First-principles data

titanium aluminum nitride Ti2AlN (P63/mmc), O interstitial migration, along the fastest axis, parallel to the (001) plane, H2O and H2 partial pressures of 1 bar each, dilute-solution approximation, compound formation neglected
functional: r2SCAN + harmonic transition-state theory
remark: not checked against measurements; one saddle of the network is mostly a move of host atoms, with an assumed prefactor; beyond the dilute limit, so only a formal value
log10 P (permeability in atoms/m/s, T = 100 °C): 17.5
log10 P (permeability in atoms/m/s, T = 400 °C): 18.8
log10 P (permeability in atoms/m/s, T = 800 °C): 19.5

Ta4N5 (I4/m), C migration by the interstitial mechanism, on the way C takes a site of N and pushes that atom out, in the fastest direction, along [001], under 1 bar each of CH4 and H2, as if the solution stayed dilute and no compound formed
functional: r2SCAN+rVV10 + harmonic transition-state theory on rescaled r2SCAN geometries and vibrations
remark: not checked against measurements
log10 P (permeability in atoms/m/s, T = 100 °C): -66.1
log10 P (permeability in atoms/m/s, T = 400 °C): -24.3
log10 P (permeability in atoms/m/s, T = 800 °C): -4.7

Mo-Al compound Mo3Al (Pm-3n), B interstitial migration, in 1 bar B2H6 + 1 bar H2, dilute limit assumed, compound phases excluded
functional: r2SCAN+rVV10 + harmonic transition-state theory on rescaled r2SCAN geometries and vibrations
remark: not checked against measurements
log10 P (permeability in atoms/m/s, T = 100 °C): -12.0
log10 P (permeability in atoms/m/s, T = 400 °C): 5.7
log10 P (permeability in atoms/m/s, T = 800 °C): 14.0

Ti-Al compound TiAl3 (I4/mmm), P interstitial migration, migration through the Al site with P kicking out its occupant, in the [001] direction of maximum diffusivity, PH3/H2 atmosphere at 1 bar per gas, extrapolated from infinite dilution without compound formation
functional: PBEsol + harmonic transition-state theory on rescaled r2SCAN geometries and vibrations
remark: not checked against measurements
log10 P (permeability in atoms/m/s, T = 100 °C): -10.2
log10 P (permeability in atoms/m/s, T = 400 °C): 4.9
log10 P (permeability in atoms/m/s, T = 800 °C): 12.1

Os-Al compound OsAl (Pm-3m), Br interstitial migration, Br2 pressure of 1 bar, dilute limit assumed, compound phases excluded
functional: r2SCAN+rVV10 + harmonic transition-state theory on rescaled r2SCAN geometries and vibrations
remark: not checked against measurements; the small cell strains the interstitial, raising its energy; the small cell strains the saddle, raising its energy
log10 P (permeability in atoms/m/s, T = 100 °C): -107.3
log10 P (permeability in atoms/m/s, T = 400 °C): -51.7
log10 P (permeability in atoms/m/s, T = 800 °C): -25.9